Formula	System	Method	Remark	Quadrupole coupling C_Q of ¹⁷O [MHz]
am-InGaZnO4	O atom (bonded to 1 In, 1 Ga and 1 Zn; 3.11 Å from the defect) at an O vacancy holding two H (charge +2; as one H on metal and a hydroxyl; the missing O was bonded to 3 In; nearest metals In at 2.0 Å, In at 2.1 Å, In at 2.3 Å, Zn at 3.1 Å and In at 3.2 Å)	HSE06 on r2SCAN geometries	such values missed their lab check; a learned potential made the glass	4.72
a-In–Ga–Zn–O with cation ratio In:Ga:Zn = 1:3:2	O atom (bonded to 1 In and 2 Ga at 1.84 to 2.13 Å), defect-free, melt-quenched sample 4	HSE06 on r2SCAN geometries	such values missed their lab check; a learned potential made the glass	5.50